With r²SCAN+rVV10, we obtain for polar orthorhombic (Pca21) Hf0.5Zr0.5O2 with Ba on 3.12% of the cation sites and W on 3.12% of the cation sites (stress-free, one quasi-random Hf15Zr15BaWO64 cell) an ECN(Ba) of 6.9, an average bond length of Ba of 2.488 Å, an ECN(Hf) of 6.6, an average bond length of Hf of 2.133 Å, an ECN(Zr) of 6.6 and an average bond length of Zr of 2.142 Å.

Calculations on rock-salt-structured SrO with Sr-site Ba substitution (1 in 16 f.u.) (stress-free, space group Im-3m) with r²SCAN+rVV10 (remark: not checked against measurements) yield an effective co-ordination number of barium of 6, a Δr_max(Ba) from the ideal site of 0.00 Å and a Δr_max(O) from the ideal site of 0.08 Å.